First-principles data

With GGA-PBEsol, we obtain for a 2D form of PtSe$_{2}$ (platinum diselenide) (at the lattice parameters of ZrSe$_{2}$) a conduction band minimum below the vacuum level of 4.4 eV.
Calculations on a 2D form of MnCu$_{2}$Br$_{6}$ (+1.5% in-plane biaxial strain) with GGA-PBE yield a conduction band minimum below the vacuum level of 6.0 eV.
With GGA-PBEsol, we obtain for a 2D form of SnTiF$_{8}$ (-1% in-plane biaxial strain) a conduction band minimum below the vacuum level of 6.5 eV.
With GGA-PBE, we obtain for a sheet of CuBr a conduction band minimum below the vacuum level of 3.7 eV.